Computed values

compound & space group & functional & remark & mixing enthalpy with respect to C2/m KCl$_2$ and C2/m RbCl$_2$ [meV per atom] \\
\hline
ordered Rb$_{0.25}$K$_{0.75}$Cl$_{2}$ & P1 & HSEsol & doubtful: it includes the strain energy of another functional's geometry & 2.926 \\
triclinic Rb$_3$KCl$_8$ & P1 & PBEsol & - & 2.295 \\